With RPBE ΔSCF on r2SCAN+rVV10 geometries, we obtain for an O atom (bonded to C and Ti, and to Ti of the surface; one of 2 alike) of intact adsorbed Ti(OiPr)4 on bare C54-TiSi2(001) (coverage 0.64 per nm²) (remark: not checked against measurements; the thin slab distorts; the surface is metastable, as it has a lower form) a core-level O 1s binding-energy shift (relative to O bonded to C and Ti in gaseous Ti(OiPr)4, after adding the adsorbate-free surface's work function) of -1.26 eV.